Calculated properties

DFT-PBEsol gives Sc3Au2Zn in P4/mmm (remark: without LO-TO splitting) a top zone-centre optical mode of 239 cm⁻¹.
SevenNet-l3i5 (machine-learned potential) predicts that FeIrNi in I4mm (remark: doubtful: it relaxed to a cell whose proportions differ from the given one's by over 8%; without LO-TO splitting) has a top zone-centre optical mode of 322 cm⁻¹.
DFT-PBEsol predicts that Mg2LaNbO6 in R3 (remark: without LO-TO splitting) has a top zone-centre optical mode of 696 cm⁻¹.
hybrid DFT (HSE06) gives BeZn3Se3Te in Pmm2 (remark: without LO-TO splitting) a top zone-centre optical mode of 493 cm⁻¹.